First-principles data

| formula | symmetry | system | functional | remark | ⁹¹Zr isotropic hyperfine coupling constant [MHz] |
|---|---|---|---|---|---|
| monoclinic ZrO2 | P21/c | C on O's site next to Ga on Zr's site, charge +2, spin 1/2, on the O site with 3 Zr at a mean 2.09 Å, about C1 symmetry, nucleus: Zr with 6 O at 2.02 to 2.28 Å and 1 C at 2.68 Å, 2.68 Å from the atom with the most spin | DD-PBE0 on HSE06 geometries | the isotropic part is numerically unsure by about 3 MHz; the isotropic part lacks core polarization | 0.62 |
| ZrHfO₄ | #7 | lanthanum–scandium defect pair (La(Hf)–Sc(Hf)), polar orthorhombic phase, Hf and Zr in alternate (001) planes, charge -1, spin 1/2, about C1 symmetry, nucleus: Zr with 7 O at 2.02 to 2.29 Å, 2.09 Å from the atom with the most spin | PBEsol on HSE06 geometries | this charge is never the stable one; the isotropic part is numerically unsure by about 3 MHz; the isotropic part lacks core polarization | 10.5 |
| alpha-Al2O3 | R-3c | Zr on Al's site next to interstitial H, charge +1, spin 1/2, about C1 symmetry, nucleus: Zr with 1 H at 1.93 Å and 6 O at 1.99 to 2.14 Å, part of the defect, 1.93 Å from the atom with the most spin | PBEsol on HSE06 geometries | this charge is never the stable one; the isotropic part is numerically unsure by about 3 MHz; the isotropic part lacks core polarization | -43.9 |
| zircon (ZrSiO₄) | - | hydrogen–hydrogen defect pair (Hᵢ–Hᵢ), charge -1, spin 1/2, about C1 symmetry, nucleus: Zr with 8 O at 2.15 to 2.30 Å and 2 H at 2.29 to 2.46 Å, 3.63 Å from the atom with the most spin | PBEsol on HSE06 geometries | hardly checked against measurements for such a metal; this charge is never the stable one; much of the isotropic part may be the PAW potential's error; the isotropic part is numerically unsure by about 3 MHz; the orbital term is left out, and may be large; the isotropic part lacks core polarization | 28.4 |
| hexagonal La₂O₃ | #164 | nitrogen–zirconium defect pair (N(O)–Zr(La)), charge +1, spin 1/2, on the O site with 6 La at a mean 2.73 Å, about C1 symmetry, nucleus: Zr with 5 O at 2.05 to 2.22 Å and 1 N at 2.34 Å, part of the defect, 2.34 Å from the atom with the most spin | DD-PBE0 on HSE06 geometries | this charge is never the stable one; the isotropic part is numerically unsure by about 3 MHz; the isotropic part lacks core polarization | 8.42 |